Calculations on Ba2BeN2 [I4/mmm] with GGA-PBEsol yield a volume of 20 Å^3/atom.
With BEEF-vdW, we obtain for Br6TiY [R3] (remark: doubtful: the cell and its end members may not have kept one structure) an energy relative to the composition-weighted average of YBr3 and TiBr3 in their R-3 forms of 25.47 meV per atom.
Calculations on GePt3Sr2 [R-3m] with HSE06 yield a C33 of 189.6 GPa, a C44 of 18.28 GPa, a Poisson's ratio (Hill) of 0.346, a polycrystalline P-wave velocity of 3.700 km/s, an isotropic aggregate V_S of 1.793 km/s and a Debye temperature derived from elastic moduli of 221.2 K.
Calculations on monoclinic NiTi with LDA yield a calculated band gap of 0.0 eV. Experimentally, NiTi (P21/m) has a band gap of 0 eV (martensite, metallic, no gap).
With GGA-PBEsol, we obtain for Ca4O5Sr [I4/m] a formation energy of -3.0 eV atom⁻¹.
Calculations on AsBi2SbSn2Zn2 [P1] with HSE06 yield a formation energy of -0.1 eV atom⁻¹.
With HSE06, we obtain for Ge3Si6Sn [R3m] (under biaxial strain of +2.4% in the (0001) plane, other dimensions fixed) a calculated minimum vertical band gap of 0.633 eV, an energy difference ΔE with respect to the unstrained lattice of 15.78 meV per atom and a mean in-plane stress (negative in compression) of 4.491 GPa.
Calculations on F6PdTl2 [Fm-3m] (-1.5% uniaxial deformation along [110]) with r²SCAN yield a low-frequency dielectric constant of 12.
Calculations on As2BaO11Ta2 [R-3m] with r2SCAN+D3(BJ) yield a lowest zone-centre optic mode frequency (negative when imaginary) of -90.02 cm^-1, an orientationally averaged electronic relative permittivity ε_r,∞ of 3.611, a zero-frequency electronic refractive index (directional average) of 1.900 and a Δn (n_e − n_o) of -0.080.
With r²SCAN, we obtain for CsNaO2Cl [Cm] a volume of 23 Å^3/atom.
Calculations on NbRu3Si4 [R3] with GGA-PBEsol yield a near-Fermi-level density of states (DOS, window half-width ≈ 0.2 eV) of 0.532 states/eV per atom, an arithmetic mean of the Voigt and Reuss shear moduli of 101.0 GPa, a VRH Young's modulus of 263.1 GPa, a C11 of 370.5 GPa, a C12 of 146.3 GPa and a C13 of 137.2 GPa.
With r²SCAN, we obtain for CuGaZr [P-6m2] a lattice constant a of 4.163 Å, a unit cell dimension c of 6.597 Å, a volumetric mass density of 7.529 g/cc and an average nearest-neighbor distance of 2.561 Å.